Crystal  Symmetry  System  Functional  Remark  Result
monoclinic Cs2ZnPo2  C2/c  Ba substituting for Cs (BaCs), 1 out of 12  r2SCAN  doubtful: the moment doesn't fit the electron count, so bands are partly filled on this k-mesh  net spin magnetization integrated over the cell 0.778 μ_B; highest spin moment of any atom 0.194 μ_B
rhombohedral ordered Mg0.4Cd0.6S0.2Se0.8  R3m  (11-20) facet, film 6.3 angstroms in thickness  LDA  -  E_surf 0.59 J m⁻²
CuSO4  P-42c  (101) surface, 3.9 Å film  PBEsol  -  E_surf 0.14 J m⁻²
Ca4N2ClI  R-3m  C substituting for N, 1 in 8  r2SCAN+D3(BJ)  -  energy of substitution 4.08 eV
tetragonal ScCo4Sb2  P42/mnm  (100) facet, film 3.6 angstroms in thickness  LDA  -  magnetic moment 0.89 μ_B/atom
monoclinic LaYNi2O5  Pm  -  PET-MAD-S 1.6 (machine-learned potential)  -  bulk modulus 142 GPa
cubic NaBaHgBi  F-43m  neutral Na-on-Ba antisite defect (NaBa), 32-atom host supercell  r2SCAN  -  mean outward relaxation of the nearest neighbours around the defect -0.225 angstrom; maximum host-atom displacement Δr_max 0.336 angstrom
O1-nickel dioxide  P-3m1  Br substituting for O (BrO), doped with 5.56% bromine  PBEsol0  -  computed largest eigenvalue gap in the neighborhood of the Fermi level 1.208 eV; computed gap between the highest occupied and lowest unoccupied levels 0.000 eV; net spin magnetization integrated over the cell 1 μ_B; highest spin moment of any atom 0.432 μ_B